Calculated properties

Compound, Space group, Case, Method, Result, observed
Pt2S2SeTe, "P2/m, No. 10", -, DFT (LDA), density of states within about 0.4 eV of the Fermi level 0.261 states/eV per atom, -
Ga2Cu3Mg, "P63/mmc, No. 194", "Sn substitutional on Mg, substituted fraction x = 1/6", mBEEF, density of states within about 0.4 eV of the Fermi level 0.290 states/eV per atom, -
L12 Ni3Mn, -, -, BEEF-vdW, density of states within about 0.4 eV of the Fermi level 1.062 states/eV per atom; spin polarisation near the Fermi level -0.20 %; largest spin moment on one atom 3.306 μB, "ordered moment = 3.2 μB (for Mn, ordered alloy)"
Sr2Ag3AlSn4, C222, -, DFT-r2SCAN, density of states within about 0.4 eV of the Fermi level 0.240 states/eV per atom, -
Zn2La5Te, "I4/mcm, No. 140", "neutral interstitial Te, 32-atom supercell", DFT-r2SCAN, density of states within about 0.4 eV of the Fermi level 0.941 states/eV per atom, -
Cu2GeSTeSe, "P1, No. 1", -, DFT-PBEsol, density of states within about 0.4 eV of the Fermi level 0.285 states/eV per atom; energy of mixing from Cu2GeSSe2 and Cu2GeSTe2 in the Imm2 structure 7.738 meV/atom, -
CoYSi, "P4/nmm, No. 129", "neutral Y vacancy, 24-atom supercell", HLE17, density of states within about 0.4 eV of the Fermi level 0.819 states/eV per atom, -
Ga2Zn2YSr, "P-3m1, No. 164", "neutral Ga-on-Zn antisite, 24-atom supercell", DFT-PBEsol, density of states within about 0.4 eV of the Fermi level 0.390 states/eV per atom, -
AgCo, "R-3m, No. 166", -, DFT-r2SCAN, density of states within about 0.4 eV of the Fermi level 0.599 states/eV per atom; spin polarisation near the Fermi level -56.76 %; largest spin moment on one atom 2.014 μB, -
Ni7MnMg4, "Cmm2, No. 35", short dopant–dopant distance, HISS, density of states within about 0.4 eV of the Fermi level 0.300 states/eV per atom; largest spin moment on one atom 4.000 μB, -
ZrS, "P4/nmm, No. 129", "O substitutional on S, substituted fraction x = 1/16", DFT-r2SCAN, density of states within about 0.4 eV of the Fermi level 0.571 states/eV per atom, -
BiRh6Mg5, "C2/m, No. 12", "neutral Mg vacancy (site 2 of 3), 36-atom supercell", DFT-r2SCAN, density of states within about 0.4 eV of the Fermi level 0.442 states/eV per atom, -